DFT results

formula, system, functional, result
otherwise hydrogen-terminated Ge(001) 2x1 surface, "reaction SiH3CH3(g) → SiH2CH3* + H* (dissociative adsorption; SiH2CH3 goes to the Ge atom and H to the Sn atom) at the two atoms of one dimer (bare Ge and bare Sn), lateral cell area of 2.56 nm²", r²SCAN+rVV10, Si-Ge distance at the transition state (a bond that the reaction forms) 2.80 Å; H-Sn distance at the transition state (a bond that the reaction forms) 1.89 Å; Si-H distance at the transition state (a bond that the reaction breaks) 1.76 Å; lower bound on the transition state's imaginary frequency 364 cm-1
otherwise hydrogen-terminated Ge(001) 2x1 surface, "reaction SiH2Cl2(g) → SiH2Cl* + Cl* (dissociative adsorption; SiH2Cl goes to the Ge atom and Cl to the B atom) at the two atoms of one dimer (bare Ge and bare B), lateral cell area of 2.56 nm²", r²SCAN+rVV10, Si-Ge distance at the transition state (a bond that the reaction forms) 2.74 Å; Cl-B distance at the transition state (a bond that the reaction forms) 1.95 Å; Si-Cl distance at the transition state (a bond that the reaction breaks) 2.35 Å; lower bound on the transition state's imaginary frequency 80 cm-1